Simulation summary

SiO2 on Si3N4, Si dangling bond (backed by two N and one O) with added Br (charge 0; 0.2 Å into the amorphous SiO2 from the interface; nearest its centre are Br at 1.1 Å, Si at 1.1 Å and N at 2.2 Å) in a stack | PBEsol on HSE06 geometries (remark: atoms' shifts narrowly missed their lab check; one small model of the interface) | initial-state contribution to the defect-induced N 1s binding-energy shift of an atom 3.8 Å from the defect's center: 0.09 eV | initial-state contribution to the defect-induced Si 2p binding-energy shift of an atom 3.9 Å from the defect's center: 0.04 eV | initial-state contribution to the defect-induced Si 2p binding-energy shift of an atom 4.2 Å from the defect's center: 0.02 eV | initial-state contribution to the defect-induced O 1s binding-energy shift of an atom 4.2 Å from the defect's center: 0.00 eV | initial-state contribution to the defect-induced O 1s binding-energy shift of an atom 4.4 Å from the defect's center: -0.01 eV